Compound & Space group & System & Functional & Remark & Result & expt. \\
\hline
tetragonal HfZrMoRh & P4mm & - & TPSS & - & E_f -0.49 eV/atom & - \\
tetragonal Mo6Mn4CoPd & I4/mmm & - & PBEsol & - & C33 398.0 GPa; C44 107.9 GPa; VRH Poisson's ratio 0.332; polycrystalline longitudinal sound velocity 6.353 km/s; v_t (polycrystal) 3.187 km/s; Debye temperature (elastic) 449.5 K & - \\
triclinic WNbRuNi & P-1 & - & PBEsol & doubtful: the average over energy may be far from the value at the Fermi level itself, and can even change the other way & average DOS within approximately ±0.4 eV of the Fermi level 0.750 states/eV per atom & - \\
HfZr2Se3Te3 & P31m & - & rVV10 & - & average volume per atom 28.7 Å^3/atom & - \\
monoclinic HfSi2O6 & Cm & - & HSE06 & - & calculated band gap E_g 4.54 eV & - \\
hexagonal SrF2 & P-62m & - & PBEsol & - & ε(0) 11.7 & SrF2 (Fm-3m): static permittivity 6.5 (300 K, at 500 Hz-100 GHz) \\
tetragonal OsGaIn & I4mm & - & PBEsol & - & Hill-averaged shear modulus G_H 86.64 GPa; VRH-averaged elastic modulus E 219.6 GPa; C11 257.4 GPa; C12 144.2 GPa; C13 108.3 GPa; C33 201.6 GPa & - \\
monoclinic Na2HOCl & P21/m & - & PBEsol & - & E_f -1.56 eV/atom & - \\
tetragonal MgNbGa2 & P4/mmm & lattice fixed to that of MgZrGa2 & PBEsol & - & lowest zone-centre optic mode frequency (negative when imaginary) 129.3 cm-1 & - \\
tetragonal CaTiPt2Sn & I-4m2 & lattice fixed to that of CaTiPt2Al & PBEsol & - & average DOS within approximately ±0.2 eV of the Fermi level 0.678 states/eV per atom & - \\
Ge3S2Se2Te2 & P3m1 & on the lattice of Sn3S2Se2Te2 & HSE06 & - & average DOS within approximately ±0.2 eV of the Fermi level 0.306 states/eV per atom & - \\
tetragonal MoRu2Ag & P4/mmm & - & r2SCAN & - & average DOS within approximately ±0.2 eV of the Fermi level 1.227 states/eV per atom; average v_F 3.943 10⁵ m/s; orientationally averaged unscreened plasma frequency 6.705 eV; intraband plasma frequency ω_p (E ∥ ab) 7.502 eV; intraband plasma energy for polarisation parallel to the c axis 4.724 eV; orientationally averaged ρλ figure of merit 5.548 10⁻¹⁶ Ω m² & - \\
CuAu-type NbIr & - & (110) in-plane biaxial strain of -1.6% & PBEsol+DMFT & - & largest long-lived d-shell local moment in the paramagnetic state 0.069 μ_B; max. instantaneous d moment 1.714 μ_B; mass enhancement m*/m 1.074 & - \\
Li2SnMg2Te4 & C2/m & - & LDA & doubtful & conduction-band effective mass 0.42 m_e & - \\
hexagonal CaPd2Ga3 & P6/mmm & - & PET-MAD-S 1.6 (machine-learned potential) & - & E_f -0.70 eV/atom & - \\
TiAuCuZn & F-43m & - & LDA & - & average DOS within approximately ±0.2 eV of the Fermi level 0.425 states/eV per atom; average v_F 3.989 10⁵ m/s & - \\
orthorhombic Rh2CdSn3 & Fmmm & - & PBEsol & - & Debye temperature (elastic) 245.1 K & - \\
infinite-layer CaCuO2 & - & (110) in-plane biaxial strain of +0.8% & HSE06 & - & calculated band gap E_g 0.00 eV & unstrained CaCuO2 (P4/mmm): band gap 1.5 eV \\
monoclinic Sc2B2O4SeS & Cm & - & r2SCAN & without LO-TO splitting & maximum zone-center phonon frequency (no LO-TO splitting) 1512 cm-1 & - \\
trigonal InGa5As5Sb & P3m1 & - & PET-OMat-S (machine-learned potential) & - & K_0 53 GPa & - \\
rhombohedral InS & R-3m & (0001) in-plane biaxial strain of -3% & rev-vdW-DF2 & - & lowest zone-centre optic mode frequency (negative when imaginary) 46.18 cm-1 & - \\
orthorhombic RaMg2SeS2 & Immm & - & HSE06 & - & calculated band gap E_g 2.93 eV & - \\
tetragonal MgZr2Rh & P4mm & under uniaxial strain of +1.5% in the [110] direction & PET-OMAD-S (machine-learned potential) & - & strain-induced change in total energy 1.897 meV atom⁻¹; σ (uniaxial, tension positive) 1.961 GPa & - \\
rhombohedral MgHfN2 & R-3m & under uniaxial strain of -1.5% in the [0001] direction & r2SCAN & - & lattice parameter along the a axis 3.179 Å; c-axis lattice parameter 15.08 Å; crystallographic density D_x 8.714 g/cm³; avg. NN distance r_NN 2.207 Å; distance from hafnium to the closest atom in its first coordination shell 2.190 Å; maximum distance from Hf to its first-shell neighbors 2.190 Å & - \\